Calculated properties

Task: estimate the HSE06 ΔSCF on r²SCAN+rVV10 geometries result for an O atom (bonded to C, and to Al of the surface; one of 2 alike) of intact adsorbed CO2 on clean α-Al₂O₃(0001) surface (θ = 0.73 nm⁻²).
Answer: O 1s XPS peak position on a binding-energy scale zeroed at the adsorbate-free surface's vacuum level and calibrated with one measured line 538.17 eV and ΔBE(O 1s) vs. the substrate peak 2.93 eV

Task: estimate the PBEsol ΔSCF on r²SCAN+rVV10 geometries result for a surface O atom (bonded to 2 Hf; level with the surface's top heavy atom; one of 3 alike) of pristine (1̄11) facet of m-HfO₂ (remark: its lab check passed, but had no case like this).
Answer: O 1s BE (vs. E_vac, one-point calibration to experiment) 534.57 eV and ΔBE(O 1s) vs. the substrate peak -1.08 eV

Q: What does r²SCAN ΔSCF on r²SCAN+rVV10 geometries give for a surface O atom (bonded to Si, and to Mo of the adsorbate; 0.5 Å below the adsorbate-free surface's top heavy atom) beside the adsorbed product of the step O-Mo(NtBu)2(NMe2)* + H2O → O-Mo(NtBu)2(OH)* + HNMe2 (earlier: Mo(NtBu)2(NMe2)2 binds at O-H and loses NMe2 as HNMe2) on α-cristobalite SiO₂(101) surface with 4.9 single silanol groups per nm² (θ = 0.61 nm⁻²) (remark: its lab check passed, but had no case like this; the product may have lower forms)?
A: The O 1s XPS peak position on a binding-energy scale zeroed at the adsorbate-free surface's vacuum level and calibrated with one measured line is 536.87 eV, the ΔBE(O 1s) vs. the substrate peak is -1.10 eV, the initial-state component of the O 1s binding energy shift with respect to the substrate line is -0.13 eV and the ΔBE_final(O 1s) vs. substrate peak is -0.97 eV.